First-principles data

| crystal | space group | system | theory | calculated energy gap [eV] | experiment |
|---|---|---|---|---|---|
| Ti2InN | R-3m | - | DFT-PBEsol | 0.00 | Ti2InN (Cr2AlC type, P63/mmc): band gap = 0 eV (a metal, no gap) |
| ZrTaRu | - | (110) slab, thickness ≈ 11 Å, Co substituted for the outermost Ru | DFT (LDA) | 0.00 | - |
| LuAg4 | I4/m, no. 87 | - | BEEF-vdW | 0.00 | - |
| (110)-oriented GaVO4 surface | Cmcm, no. 63 | 4.6 Å thick layer | vdW-DF-C09 | 2.38 | - |
| RbK3Cl8 | P1, no. 1 | - | evGW0@r²SCAN | 5.80 | - |
| (100)-oriented BaPt4Si4 surface | I4/m, no. 87 | 4.2 Å thick layer | DFT-HSE06 | 0.00 | - |
| HfPd2P2 | P-3m1, no. 164 | - | DFT (LDA) | 0.00 | - |
| Ti5Sn | - | (100) slab, thickness ≈ 8 Å, Hf substituted for the outermost Ti | DFT-HSE06 | 0.00 | - |